Calculated properties

Crystal	Symmetry	Method	Energy relative to the R3m structure [meV/atom]
4H-SiC	P63mc, #186	EDIP (force field)	0.00